DFT results

Zn₂HgS₂Te in P3m1, constrained to the Cd₂HgS₂Te lattice by PET-OMAD-S (machine-learned potential) → elastic stiffness constant C44 16.20 GPa, Poisson's ratio from the Hill-averaged bulk and shear moduli 0.249, speed of sound (longitudinal, polycrystalline) 2.915 km/s, transverse acoustic velocity vT in polycrystalline form 1.685 km/s, elastic Debye temperature θD 183.8 K
Zr₃SiO₈ in Pmm2 by LDA → crystallographic density Dx 5.743 g/cc, mean nearest-neighbour (NN) spacing 1.917 angstrom, unit-cell parameter a 3.558 angstrom, lattice parameter b 6.684 angstrom, cell parameter along the c axis 5.225 angstrom, average Si-site bond length (4 nearest neighbors) 1.816 angstrom
Si3C in R3m, -4.5% uniaxial strain along [1-100] by PBE → DOS within ~0.2 eV of EF 0.223 states/eV per atom, average electron speed at the Fermi level 7.840 10⁵ m/s, total energy per atom referenced to zero strain 8.903 meV/atom, σ_uniaxial (tensile > 0) -4.868 GPa
TiNbAl₆ in C2/m, (100)-plane biaxial strain: +2% by r²SCAN → DOS within ~0.2 eV of EF 0.332 states/eV per atom
SiPb in P63mc, on the lattice of SiIn by RPBE → DOS within ~0.2 eV of EF 0.275 states/eV per atom, average electron speed at the Fermi level 4.844 10⁵ m/s
Ge₃Si₃N₈ in Pm, +1.5% [100] uniaxial strain by PBEsol → volume per atom 11 A^3/atom
MgSc2GeO6 in P21/c by MACE-MPA-0 (machine-learned potential) (remark: without LO-TO splitting) → highest phonon wavenumber at q = 0 (without LO–TO splitting) 662 cm-1
ZrTiSiGe in Pmm2 by PBE → DOS within ~0.2 eV of EF 0.520 states/eV per atom, average electron speed at the Fermi level 3.671 10⁵ m/s